Computed values

Crystal, Symmetry, Functional, Result, expt.
Mn1 O4 Pt1, #13, r2SCAN+U, maximum on-site magnetic moment 2.58 μB; saturation magnetization 0.00 T; energy advantage of parallel spin alignment over the best alternative arrangement -8 meV per magnetic atom, -
Ni11 O12, #164, DFT-r2SCAN, maximum on-site magnetic moment 1.59 μB; saturation magnetization 0.00 T; magnitude of the spin polarisation of the Fermi-level density of states 0.00 %; energy advantage of parallel spin alignment over the best alternative arrangement -98 meV per magnetic atom, -
Cd1 La6 Y1, #99, DFT-r2SCAN, maximum on-site magnetic moment 0.41 μB; saturation magnetization 0.00 T; magnitude of the spin polarisation of the Fermi-level density of states 0.00 %; energy advantage of parallel spin alignment over the best alternative arrangement -74 meV per magnetic atom, -
KFeSiO4, P21, r2SCAN+U+rVV10, maximum on-site magnetic moment 3.84 μB; saturation magnetization 0.00 T; energy advantage of parallel spin alignment over the best alternative arrangement -17 meV per magnetic atom, -
Ru2 Te1 Ti1, #225, DFT-r2SCAN, maximum on-site magnetic moment 0.86 μB; saturation magnetization 0.34 T; magnitude of the spin polarisation of the Fermi-level density of states 54 %, -
Cu1 Li1 O2, #227, r2SCAN+U, maximum on-site magnetic moment 0.99 μB; saturation magnetization 0.68 T; energy advantage of parallel spin alignment over the best alternative arrangement 22.7 meV per magnetic atom, -
C6 Nb1, #166, DFT-r2SCAN, maximum on-site magnetic moment 0.65 μB; saturation magnetization 0.00 T; magnitude of the spin polarisation of the Fermi-level density of states 0.00 %; energy advantage of parallel spin alignment over the best alternative arrangement -7 meV per magnetic atom, -
Na4Ca4Mn8Sn3Sb5, Pmm2, DFT-r2SCAN, maximum on-site magnetic moment 4.14 μB; saturation magnetization 0.00 T; magnitude of the spin polarisation of the Fermi-level density of states 2 %; energy advantage of parallel spin alignment over the best alternative arrangement -226 meV per magnetic atom, -
Pb2MnUO6, R3, r2SCAN+U, maximum on-site magnetic moment 4.18 μB; saturation magnetization 0.40 T; energy advantage of parallel spin alignment over the best alternative arrangement 1.4 meV per magnetic atom, -
Te4 V1, #124, r2SCAN+rVV10, maximum on-site magnetic moment 1.83 μB; saturation magnetization 0.00 T; energy advantage of parallel spin alignment over the best alternative arrangement -56 meV per magnetic atom, -
Heusler Co2HfSn, Fm-3m, DFT-r2SCAN, maximum on-site magnetic moment 1.23 μB; saturation magnetization 0.39 T; magnitude of the spin polarisation of the Fermi-level density of states 100 %; energy advantage of parallel spin alignment over the best alternative arrangement 126 meV per magnetic atom, saturation moment per atom 0.388 μB (L2_1)
Co1 Zn3, #194, DFT-r2SCAN, maximum on-site magnetic moment 1.50 μB; saturation magnetization 0.00 T; magnitude of the spin polarisation of the Fermi-level density of states 0.00 %; energy advantage of parallel spin alignment over the best alternative arrangement -67 meV per magnetic atom, -